DFT results

Compound  Space group  Functional  V/N [Å³ per atom]
rhombohedral GaLuO3  R3c  PBEsol  11.2
Pt2Ge  P63/mmc  r2SCAN  15.7